{"compound": "zinc-blende ZnSe", "system": "point defect N_Se, charge state -1, free-carrier scattering neglected", "method": "PBEsol (partly with r2SCAN force constants) + T-matrix and Boltzmann transport", "remark": "the same calculation in r2SCAN missed its lab check on dopants that give free carriers; the defect's scattering is probably a little low", "lattice thermal conductivity at 300 K (1e17 defects/cm³) [W/(m K)]": 18.1, "lattice thermal conductivity at 300 K (1e18 defects/cm³) [W/(m K)]": 18.1, "lattice thermal conductivity at 300 K (1e19 defects/cm³) [W/(m K)]": 17.6, "lattice thermal conductivity at 300 K (1e20 defects/cm³) [W/(m K)]": 14.9, "lattice thermal conductivity at 300 K (1e21 defects/cm³) [W/(m K)]": 8.17}
{"compound": "Ti on W's site in free-standing monolayer WSSe (Janus 2H)", "method": "r2SCAN+rVV10 + SOC", "remark": "such values missed their lab check", "transition level above valence band (0/-1) [eV]": 0.55, "transition level below conduction band (0/-1) [eV]": 1.03, "transition level relative to the vacuum level (0/-1) [eV]": -4.88, "transition level above valence band (-1/-2) [eV]": 1.47, "transition level below conduction band (-1/-2) [eV]": 0.11, "transition level relative to the vacuum level (-1/-2) [eV]": -3.96}